Computed values

Within HSE06, the (001) surface of BaSO4 (Pnma) (10.7 Å film) is found to have an ionization energy of 7.76 eV. Ti substituting for Cd in chalcopyrite CdGeP2 (I-42d) (1 in 8) was studied in HSE06, where its substitution energy equals -0.54 eV. Within PBEsol, a neutral Pt vacancy (site 3 of 5) in CrRhPt14 (P4/mmm) (32-atom cell) is found to have a mean outward shift of the defect site's first shell of neighbours of -0.055 Å and a largest shift of a host atom of 0.086 Å. Within GAM, NaHf3O6 (Cm) (remark: doubtful: it includes the strain energy of another functional's geometry) is found to have an energy of formation of -2.59 eV/atom.